Calculated properties

According to ωB97X-D3(BJ), the gas-phase conversion of CuI to Cu(HCOO) via protonolysis by HCOOH with release of HI has a distance between the newly bonded Cu and O atoms in the first product of 2.08 Å, a first-product Mayer bond order for the newly created Cu–O bond of 0.78, a charge on Cu in the first product from Hirshfeld population analysis of 0.48 e, a d(H–I) of the new bond in the second product of 1.61 Å and a Mayer bond order of the second product's new hydrogen–iodine bond of 0.99.
At the ωB97X-D3(BJ) level, the gas-phase ligand exchange Cu(acac)2 + SiH2Cl2 → Cu(acac)Cl + SiH2ClOC(CH3)(CHC(CH3)(O)) (acac: acetylacetonate) shows a d(Cu-O) for the reacting bond of reactant 1 of 1.92 Å, a MBO of the reacting Cu–O bond in reactant 1 of 1.16, a Hirshfeld stockholder charge of the first reactant's copper atom of 0.65 e, a Si–Cl bond length (reacting bond, second reactant) of 2.04 Å, a MBO of the reacting Si–Cl bond in reactant 2 of 1.18 and a Hirshfeld partial charge on the Si atom of the second reactant of 0.35 e.
According to ωB97X-D3(BJ), the transition state of the gas-phase silylation Cu(acac)2 + SiH4 → Cu(SiH3)(acac) + Hacac (doublet path; Hacac: acetylacetone (enol), acac: acetylacetonate) has a r(Cu–O) for the bond being broken of 1.94 Å, a Mayer bond order of the breaking Cu–O bond of 0.58, a r(H–Si) for the bond being broken of 1.81 Å, a Mayer bond order of the breaking H–Si bond of 0.37, a Cu···Si separation in the nascent bond of 2.47 Å and a Mayer bond order of the developing copper–silicon bond of 0.59.
At the PBE0-D3(BJ) level, gaseous Cu(hfac) (hfac: hexafluoroacetylacetonato) shows a r(Cu-O) between the central atom and the ligand of 1.897 Å, an IAO net atomic charge on the central copper atom of 0.76 e and a net atomic charge of the central copper atom by Bader partitioning of 0.74 e.